1. Au8Ga2Sc(001) slab [C2/m, No. 12], 13.0-Å-thick slab: HSE06 WF 4.32 eV
2. Rh3V(0001) slab [P6_3/mmc, No. 194], 10.7-Å-thick slab: PBEsol WF 5.12 eV
3. Zn5S3Te2 [Cm], neutral Te-on-S antisite (site 1 of 3), 30-atom cell, from the pure elements: HSE06 formation energy 0.73 eV
4. Ti3Se4 [P63/m], Br substituting for Se (4-fold site), 1 in 16: r²SCAN N(E) within ~0.4 eV of EF 0.613 states/eV per atom
5. NbGe [P213], (001) surface, 15.3 Å film: OFR2 (remark: doubtful: it includes the strain energy of another functional's geometry) γ_surf 1.80 J m⁻²
6. KO3Ta [R-3, No. 148], neutral missing potassium atom, supercell size: 40 atoms: PBEsol average outward movement of the atoms coordinating the defect site 0.018 Å, maximum host-atom displacement 0.422 Å
7. V4CrMn [P4/mmm], neutral Mn-on-V antisite (next to 1 Cr, 4 Mn and 9 V), 24-atom cell: r2SCAN+rVV10 N(E) within ~0.4 eV of EF 0.790 states/eV per atom
8. B2F8V [C2/m, No. 12], neutral missing fluorine atom (site 1 of 3), vs. pure elements, 33 atoms/cell: rVV10 formation energy 6.04 eV
9. Y2Zn3Zr(10-10) slab [P-3m1, No. 164], 12.6-Å-thick slab: r2SCAN+SOC (remark: doubtful: it includes the strain energy of another functional's geometry) γ_surf 1.36 J m⁻²
10. Ag4Al3Co [Pmm2, No. 25], palladium on the cobalt site, 1 in every 4 substituted: PBEsol N(E) within ~0.4 eV of EF 0.423 states/eV per atom
11. Hf3N8TiZr3 [R-3m, No. 166], neutral titanium on the hafnium site, supercell size: 30 atoms: HSE06 N(E) within ~0.4 eV of EF 0.190 states/eV per atom
12. Y3ZnAl2 [P4/mmm], Si substituting for Al, 1 in 8: r²SCAN N(E) within ~0.4 eV of EF 0.491 states/eV per atom